| Formula | System | Theory | Remark | Infrared band strength per cell for out-of-plane polarisation [km/mol] |
|---|---|---|---|---|
| H/Si(001)-(2×1) (fully covered apart from the reacting sites) | band of the Si-H stretch of SiH bonded to Ge and two Si (one mode per cell) at the reacting site after the step Cl* + H* → HCl(g) (with one atom from each of two neighbouring top atoms that aren't dimerised (SiH-Cl and GeH-H); each site atom also has an outer H), 2.4 nm² cell | r2SCAN+rVV10 | not checked against measurements; this method's intensities are noisy on Si and Ge, and weak ones by twofold or more; the product may have lower forms | 18 |
| β-Si3N4(0001) with 6.0 NH2 and 6.0 NH per nm² | band of the symmetric N-H stretch of NH2 bonded to Si (one mode per cell) at the reacting site after the step N-H* + MoF6 → N-MoF5* + HF, 1.5 nm² cell | r2SCAN+rVV10 | not checked against measurements; the product may have lower forms | 5.7 |
| NH2/H-terminated AlN(10-10) (one NH2 on each surface Al, one H on each surface N) | band of the N-H stretch of weakly hydrogen-bonded NH bonded to Al and Si (one mode per cell) at the reacting site after the step N-H* + SiMe3(NMe2) → N-SiMe3* + HNMe2, 0.9 nm² cell | rev-vdW-DF2 | not checked against measurements; the product may have lower forms | 1.1 |
| (101) surface of α-cristobalite SiO2 with 4.9 Q³ silanols/nm² | band of the bend of OH bonded to Hf and Si (one mode per cell) at the reacting site before the step O-HfCl3* + N2H4 → O-HfCl2(NHNH2)* + HCl (earlier: HfCl4 binds at O-H and loses Cl as HCl), 1.6 nm² cell | rev-vdW-DF2 | not checked against measurements | 110 |